Within PET-MAD, in a cluster expansion on structures that the potential relaxed and DFT didn't, orthorhombic Zn₂TaN₃ (space group Cmc2₁, orthorhombic) (pair: Ta Zn) (remark: not scaled to DFT) is found to have an ordering energy from an MLIP-based cluster expansion, scaled to DFT of 159 meV per atom.